| formula | symmetry | system | functional | result |
|---|---|---|---|---|
| orthorhombic Ba2HfOS3 | Cmcm | - | r2SCAN | ρ 5.47 g/cm3; energy relative to competing phases 0 meV/atom; cohesive energy 5.80 eV/atom |
| monoclinic WOSe | P2_1/m | - | r2SCAN+rVV10 | ρ 9.37 g/cm3; energy relative to competing phases 161 meV/atom; cohesive energy 5.87 eV/atom; DOS at the Fermi level 0.22 per eV per atom |
| monoclinic Ca3SiSe5 | C2 | - | r2SCAN | ρ 3.58 g/cm3; energy relative to competing phases 95 meV/atom; cohesive energy 4.25 eV/atom |
| triclinic Ag4RuO5 | P-1 | - | r2SCAN | ρ 7.44 g/cm3; energy relative to competing phases 1 meV/atom; cohesive energy 3.67 eV/atom |
| K2SnSi3O9 | R3 | - | r2SCAN | ρ 3.19 g/cm3; energy relative to competing phases -51 meV/atom; cohesive energy 5.63 eV/atom |
| hexagonal CuFeIn2O5 | P-6m2 | - | r2SCAN+U | ρ 6.24 g/cm3 |
| monoclinic ordered CoGe0.5Si0.5 | P2_1 | - | r2SCAN | ρ 8.06 g/cm3; energy relative to competing phases 70 meV/atom; cohesive energy 4.72 eV/atom; DOS at the Fermi level 0.19 per eV per atom |
| rhombohedral Co4RhPt3 | R-3m | - | r2SCAN | ρ 14.51 g/cm3; energy relative to competing phases 74 meV/atom; cohesive energy 5.22 eV/atom; DOS at the Fermi level 0.79 per eV per atom |
| YAlAs2 | Pmn21 | - | r2SCAN+rVV10 | ρ 4.65 g/cm3; energy relative to competing phases 25 meV/atom; cohesive energy 4.75 eV/atom; DOS at the Fermi level 0.05 per eV per atom |
| triclinic Mg2MnSnO6 | P-1 | - | r2SCAN+U+rVV10 | ρ 5.07 g/cm3; energy relative to competing phases 32 meV/atom |
| monoclinic Ga3WN5 | Pc | no spin | r2SCAN | ρ 7.44 g/cm3; cohesive energy 5.02 eV/atom |
| orthorhombic V2MoO5 | Cmcm | - | r2SCAN+U | ρ 4.82 g/cm3 |
| HfIrSiTe6 | P2/m | - | r2SCAN+rVV10 | ρ 7.18 g/cm3; energy relative to competing phases 50 meV/atom; cohesive energy 4.26 eV/atom; DOS at the Fermi level 0.19 per eV per atom |
| trigonal Cs3Er2Br3Cl6 | P-3m1 | - | r2SCAN+rVV10 | ρ 4.25 g/cm3; energy relative to competing phases 30 meV/atom |
| rhombohedral NaFe4N4 | R-3m | - | r2SCAN | ρ 4.96 g/cm3; energy relative to competing phases 31 meV/atom; cohesive energy 4.47 eV/atom; DOS at the Fermi level 0.13 per eV per atom |
| cubic Ca2RuIn | Fm-3m | - | r2SCAN | ρ 5.20 g/cm3; energy relative to competing phases 377 meV/atom; cohesive energy 3.19 eV/atom; DOS at the Fermi level 0.68 per eV per atom |
| orthorhombic Cu2MgGeSe4 | Pmn2_1 | - | r2SCAN+rVV10 | ρ 5.02 g/cm3; cohesive energy 3.68 eV/atom |
| orthorhombic InGeSb | Pmn2_1 | - | r2SCAN+rVV10 | ρ 5.64 g/cm3; energy relative to competing phases 82 meV/atom; cohesive energy 3.22 eV/atom; DOS at the Fermi level 0.01 per eV per atom |
| tetragonal LiTa27O27 | P4/mmm | - | r2SCAN | ρ 13.11 g/cm3; energy relative to competing phases 62 meV/atom; cohesive energy 7.45 eV/atom; DOS at the Fermi level 0.29 per eV per atom |
| Co2GaF7 | P-1 | - | r2SCAN+U | ρ 4.61 g/cm3; energy relative to competing phases 12 meV/atom |
| monoclinic Cs5Li3Al6TiF30 | Cm | - | r2SCAN | ρ 3.37 g/cm3; energy relative to competing phases 64 meV/atom; cohesive energy 4.92 eV/atom |
| orthorhombic RaAg2Au3 | Cmmm | no spin | r2SCAN | ρ 12.41 g/cm3; cohesive energy 3.28 eV/atom; DOS at the Fermi level 0.379 per eV per atom |
| triclinic Fe21Ti9O40 | P1 | - | r2SCAN+U | ρ 4.77 g/cm3; energy relative to competing phases 10 meV/atom |
| CuMgAlTe3 | P2221 | - | r2SCAN+rVV10 | ρ 4.75 g/cm3; energy relative to competing phases 12 meV/atom; cohesive energy 3.46 eV/atom |